DFT results

| Compound | System | Method | Remark | Result |
|---|---|---|---|---|
| pristine β-Si$_3$N$_4$(10-10) | O atom (bonded to H and C, and to Si of the surface) of intact adsorbed MeOH, areal coverage of 0.76 per square nanometer | r2SCAN ΔSCF on r2SCAN+rVV10 geometries | its lab check passed, but had no case like this | core-level O 1s binding energy (from the vacuum level of the adsorbate-free surface, calibrated to one measured line) 542.23 eV |
| Be at the Σ3 symmetric tilt boundary with (111) boundary plane and [1-10] tilt axis in fcc Cu | one solute per 0.66 nm² of boundary area | RPBE | only its sign in r2SCAN was checked against measurements | Rice-Wang change in the work of separation per solute atom (negative if embrittling) (solute left where the cleavage finds it) 0.18 eV |
| sixfold-coordinated site on the α-AlF$_3$ (01-12) surface | reaction Al* + 3 F* + 2 CH3CN(g) → Al vacancy + AlF3(CH3CN)2(g) at a top Al atom (originally bonded to 6 F), periodic surface cell, 1.92 nm² in area | RPBE//r2SCAN+rVV10 | not checked against measurements | overall reaction energy per atom removed 2.00 eV |
| gas-phase pre-insertion complex of WBr₅ and GeH₂ leading to W(GeH₂Br)Br₄ | total electron spin 1/2 | ωB97X-D3(BJ) | - | entropy at 298 K and 1 bar relative to the separated reactants -162.4 J/(mol K); W-H distance (additional bond between the two reactants) 1.84 Å; W-H Mayer bond order (additional bond between the two reactants) 0.47; total Hirshfeld charge on the first reactant's atoms -0.03 e; net spin population on the first reactant's atoms 1.00 |
| aqueous cleavage of the Si-O bond of Si(OH)$_2$-O in the ring Si(OH)$_2$O(SiH$_2$O) (a cluster model of strained SiO$_2$) by H$_3$PO$_4$ with H$_3$O⁺ | explicit solvation by 3 extra waters, 1 molar etchant in preassociated form, associative channel | ωB97M-V/SMD//B3LYP-D4 | this method missed its lab check; the change with temperature is unreliable | Gibbs energy barrier at 80 °C (largest rise from the reactants or any minimum reached first) 44.9 kJ/mol; log10 of the Eyring rate per bond in s⁻¹ (80 °C, 1 mol/L of preassociated etchant) 6.2; Gibbs energy barrier at 160 °C (largest rise from the reactants or any minimum reached first) 62.1 kJ/mol; log10 of the Eyring rate per bond in s⁻¹ (160 °C, 1 mol/L of preassociated etchant) 5.5 |
| the reaction SiH2Br2* → SiHBr2* + H* on Si-terminated Mo5Si3(110) | - | rev-vdW-DF2 | not checked against measurements | reaction energy (each species adsorbed separately) -0.80 eV |
| HCHO(ads) on Ni$_2$Al$_3$(10-11) with Al termination | - | detailed balance with unit sticking on rev-vdW-DF2 | this method missed its lab check on binding energies | log10 of the desorption rate constant in s⁻¹ (200 °C) -9.5; log10 of the desorption rate constant in s⁻¹ (300 °C) -4.8; log10 of the desorption rate constant in s⁻¹ (400 °C) -1.6 |
| hydrolysis of the Ge–O bond in the GeO cluster model Ge(OH)-OGeOH by H2O in aqueous solution | associative mechanism, in pure water, 3 extra water molecules treated explicitly | r2SCAN-D4/SMD//B3LYP-D4 | this method missed its lab check | Gibbs energy barrier at 25 °C (largest rise from the reactants or any minimum reached first) 25.7 kJ/mol; log10 of the Eyring rate per bond in s⁻¹ (25 °C, in pure water) 8.3 |
| amorphous In-Ga mixed oxide with a molar In-to-Ga ratio of 1:2 | Ga atom (bonded to 4 O; 3.83 Å from the defect) at an O vacancy holding one H (charge +1; as H on metal; the missing O was bonded to 1 In and 2 Ga; nearest metals Ga at 1.9 Å, In at 2.3 Å, Ga at 2.5 Å, Ga at 2.8 Å and Ga at 3.5 Å) | r²SCAN | such values missed their lab check; a learned potential made the glass | quadrupole coupling C_Q of ⁷¹Ga 20.2 MHz; field-gradient asymmetry η 0.71 |
| amorphous indium gallium zinc oxide with an atomic ratio of In:Ga:Zn = 3:2:1 | O atom (bonded to 3 In and 1 Ga; 2.77 Å from the defect) at an O vacancy holding two H (charge 0; as two H on metals; the missing O was bonded to 3 In and 1 Ga; nearest metals In at 2.1 Å, Ga at 2.2 Å, In at 2.4 Å, In at 2.4 Å and Ga at 3.7 Å) | r²SCAN | such values missed their lab check; a learned potential made the glass | quadrupole coupling C_Q of ¹⁷O -2.02 MHz; field-gradient asymmetry η 0.47 |
| Hf$_{0.5}$Zr$_{0.5}$O$_2$ in the tetragonal P42/nmc structure with Ba replacing 6.25% of the cations, charge-balanced by vacancies on 3.12% of the O sites | on a (111) polar-phase template at 0% epitaxial strain, in its own energetically favored orientation, one Hf$_{15}$Zr$_{15}$Ba$_2$O$_{62}$ quasirandom configuration | HSE06 on r2SCAN+rVV10 geometries | the same calculation in r2SCAN+rVV10 missed its lab check; the tetragonal cell is distorted, and is tetragonal only on average | energy relative to the polar Pca21 film -4.4 meV per formula unit |
| O-modified monolayer MoS$_2$ (8.6 O/nm²) | recoil ejection of SO from the surface, SO launched as a whole along the outward normal, its S having 2 bonds to surface O and lying 3.25 Å below the outermost atom, 1.40 nm² surface cell, T = 0 K | r2SCAN molecular dynamics | not checked against measurements; may be off, as the trajectory didn't conserve energy well | outward kinetic energy left to the SO2 once it has escaped (estimated after a recoil of 3.075 eV) 0.05 eV |